Calculated properties

reaction COCl2(g) + e⁻ → CCl2⁺(g) + O(g) + 2e⁻ by ωB97M-V//ωB97X-D3(BJ) (remark: not checked against measurements) -> thermodynamic threshold (T = 0 K) 16.34 eV
dissociative attachment process e + RuO2H → O + Ru(O)H⁻ in the gas phase by PBE0-D3(BJ)//ωB97X-D3(BJ) (remark: not checked against measurements; a ground state's spin is unsure) -> thermodynamic threshold (T = 0 K) 3.62 eV
the gas-phase ion-pair formation e⁻ + ZnI2 → ZnI⁺ + I⁻ + e⁻ by CCSD(T)//ωB97X-D3(BJ) (remark: not checked against measurements) -> thermodynamic threshold (T = 0 K) 8.53 eV
gas-phase dissociative electron attachment e⁻ + TeH(OMe) → Te(OMe) + H⁻ by CCSD(T)//ωB97X-D3(BJ) (remark: not checked against measurements) -> thermodynamic threshold (T = 0 K) 1.90 eV
gas-phase dissociative ionization e⁻ + GaMe(nPr) → Ga(nPr) + CH3⁺ + 2 e⁻ by ωB97M-V//ωB97X-D3(BJ) (remark: not checked against measurements) -> thermodynamic threshold (T = 0 K) 11.17 eV
the gas-phase ion-pair formation e⁻ + BMe3(PH3) → BMe2(PH3)⁺ + CH3⁻ + e⁻ by B2GP-PLYP-D3(BJ)//ωB97X-D3(BJ) (remark: not checked against measurements) -> thermodynamic threshold (T = 0 K) 8.99 eV
gas-phase DEA channel HNO3 + e⁻ → NO2 + OH⁻, parent molecule: nitric acid by ωB97M-V//ωB97X-D3(BJ) (remark: not checked against measurements) -> thermodynamic threshold (T = 0 K) 0.40 eV
gas-phase ion-pair formation e⁻ + BH2(NMe3) → BH2⁻ + NMe3⁺ + e⁻ by B2GP-PLYP-D3(BJ)//ωB97X-D3(BJ) (remark: not checked against measurements; a ground state's spin is unsure) -> thermodynamic threshold (T = 0 K) 9.17 eV
gas-phase dissociative electron attachment e⁻ + InH2(OMe) → InH(OMe) + H⁻ by r2SCAN-D4//ωB97X-D3(BJ) (remark: not checked against measurements) -> thermodynamic threshold (T = 0 K) 2.13 eV
gas-phase dissociative electron attachment e⁻ + MePO3H2 → CH3PO2OH⁻ + H, parent molecule: methylphosphonic acid by PBE0-D3(BJ)//ωB97X-D3(BJ) (remark: not checked against measurements) -> thermodynamic threshold (T = 0 K) 0.88 eV
gas-phase dissociative electron attachment e⁻ + Co(allyl)(CO) → Co(CO) + allyl⁻ by ωB97M-V//ωB97X-D3(BJ) (remark: not checked against measurements; spin-contaminated) -> thermodynamic threshold (T = 0 K) 2.16 eV
the gas-phase ion-pair formation e⁻ + nPrCHO → CH2CHO⁻ + C2H5⁺ + e⁻, parent molecule: butanal by PBE0-D3(BJ)//ωB97X-D3(BJ) (remark: not checked against measurements) -> thermodynamic threshold (T = 0 K) 9.78 eV
the gas-phase ion-pair formation e⁻ + SiHMe2Cl → SiHMe2⁺ + Cl⁻ + e⁻ by ωB97M-V//ωB97X-D3(BJ) (remark: not checked against measurements) -> thermodynamic threshold (T = 0 K) 8.01 eV
reaction TiFCl(g) + e⁻ → TiF⁺(g) + Cl(g) + 2e⁻ by CCSD(T)//ωB97X-D3(BJ) (remark: not checked against measurements) -> thermodynamic threshold (T = 0 K) 12.00 eV
the gas-phase dissociative ionization e⁻ + ZnEt(vinyl) → Zn(vinyl) + C2H5⁺ + 2 e⁻ by CCSD(T)//ωB97X-D3(BJ) (remark: not checked against measurements) -> thermodynamic threshold (T = 0 K) 11.12 eV
gas-phase dissociative electron attachment e⁻ + SiMe3(nPr) → SiMe2(nPr)⁻ + CH3 by r2SCAN-D4//ωB97X-D3(BJ) (remark: not checked against measurements) -> thermodynamic threshold (T = 0 K) 2.85 eV
gas-phase ion-pair formation e⁻ + TiCl2(NMe2)2 → TiCl2(NMe2)⁺ + NMe2⁻ + e⁻ by PBE0-D3(BJ)//ωB97X-D3(BJ) (remark: not checked against measurements) -> thermodynamic threshold (T = 0 K) 10.25 eV
gas-phase ion-pair formation e⁻ + Mo(cod)(CO)2 → Mo(CO)2⁻ + cod⁺ + e⁻, cod: 1,5-cyclooctadiene by ωB97M-V//ωB97X-D3(BJ) (remark: not checked against measurements) -> thermodynamic threshold (T = 0 K) 10.30 eV
the gas-phase ion-pair formation e⁻ + PdOF → PdO⁺ + F⁻ + e⁻ by r2SCAN-D4//ωB97X-D3(BJ) (remark: not checked against measurements) -> thermodynamic threshold (T = 0 K) 9.70 eV
gas-phase dissociative electron attachment e⁻ + AlMe(OAc) → Al(OAc) + CH3⁻ by B2GP-PLYP-D3(BJ)//ωB97X-D3(BJ) (remark: not checked against measurements) -> thermodynamic threshold (T = 0 K) 1.90 eV
electron-impact dissociative attachment of SiHF gas forming SiH and F⁻ by ωB97M-V//ωB97X-D3(BJ) (remark: not checked against measurements) -> thermodynamic threshold (T = 0 K) 2.88 eV
gas-phase dissociative electron attachment e⁻ + InH2(OEt) → InH2⁻ + OEt by B2GP-PLYP-D3(BJ)//ωB97X-D3(BJ) (remark: not checked against measurements; a structure keeps a stray imaginary mode) -> thermodynamic threshold (T = 0 K) 2.06 eV
the gas-phase dissociative electron attachment e⁻ + VF4 → VF3 + F⁻ by ωB97M-V//ωB97X-D3(BJ) (remark: not checked against measurements; a structure keeps a stray imaginary mode) -> thermodynamic threshold (T = 0 K) 1.19 eV
gas-phase dissociative ionization e⁻ + BCl2(StBu) → BCl2 + StBu⁺ (rearranged) + 2 e⁻ by PBE0-D3(BJ)//ωB97X-D3(BJ) (remark: not checked against measurements) -> thermodynamic threshold (T = 0 K) 10.63 eV